crystal	space group	case	theory	remark	result
ZrSnS3Se	#156	+1.5% biaxial strain in (0001), no Poisson relaxation	r2SCAN+rVV10	-	hole effective mass mh* harmonically averaged over directions 0.354 m_0
Cd3STe2	#8	-2.4% equibiaxial strain in (001)	GGA-PBE	doubtful: the gap is so narrow that the bands may be inverted	hole effective mass mh* harmonically averaged over directions 0.124 m_0
Sn2ZrTiO6	#225	-	LDA	-	hole effective mass mh* harmonically averaged over directions 0.336 m_0
chalcopyrite silver thiogallate	#122	-2% equibiaxial strain in (001)	GGA-PBE	-	hole effective mass mh* harmonically averaged over directions 0.386 m_0; strain energy 3.707 meV per atom; direction-averaged in-plane stress σip (positive for tension) -1.310 GPa
MgHg2ZnS4	#156	-	GLLB-SC	-	hole effective mass mh* harmonically averaged over directions 0.417 m_0
GaTe (gallium(II) telluride)	-	isolated sheet, lattice parameters set to GaSe values	PBE+D3(BJ)	-	hole effective mass mh* harmonically averaged over directions 0.173 m_0
KInS2	#166	lattice parameters set to KLuS2 values	rSCAN	-	hole effective mass mh* harmonically averaged over directions 0.734 m_0
Zn4SeTe3	#99	-	LDA	-	hole effective mass mh* harmonically averaged over directions 0.254 m_0; VRH shear modulus G 15.60 GPa; aggregate Young's modulus Y (VRH) 38.68 GPa
O3-NaRhO2	#166	-1.5% equibiaxial strain in (0001)	GGA-PBEsol	doubtful	hole effective mass mh* harmonically averaged over directions 3.986 m_0
SnSSe	-	isolated sheet	GLLB-SC	-	hole effective mass mh* harmonically averaged over directions 0.405 m_0
SnHf5N8	#216	-	GGA-PBE	-	hole effective mass mh* harmonically averaged over directions 0.580 m_0
BaSrZr2O6	P4/mmm	-	r²SCAN	doubtful	hole effective mass mh* harmonically averaged over directions 1.281 m_0
WMo3Te8	#44	-	rev-vdW-DF2	doubtful	hole effective mass mh* harmonically averaged over directions 1.512 m_0
cubic perovskite yttrium orthoaluminate	-	at 7.5 GPa	GGA-PBE	-	hole effective mass mh* harmonically averaged over directions 0.734 m_0
CdI2 (cadmium(II) iodide)	-	isolated sheet, in-plane strain: +1%, biaxial	r²SCAN	-	hole effective mass mh* harmonically averaged over directions 0.663 m_0; strain energy 1.117 meV per atom; average in-plane stress (tensile positive) 0.356 N/m
Zr3Si5C8	#156	-	RPBE	-	hole effective mass mh* harmonically averaged over directions 0.372 m_0